Simulation summary

formula & symmetry & system & theory & E$_{form}$ [eV] \\
\hline
monoclinic Ni$_4$Pd$_3$IrSi$_8$ & Cm & neutral carbon interstitial defect ($\mathrm{C_{i}}$), 32-atom supercell, referenced to the pure elements & PET-OMat-S (machine-learned potential) & 2.29 \\
monoclinic Zn$_6$SeTe$_5$ & Cm & neutral selenium-on-tellurium antisite ($\mathrm{Se_{Te}}$) (site 4 of 5), 36-atom supercell, referenced to the pure elements & PET-OMat-S (machine-learned potential) & -0.35 \\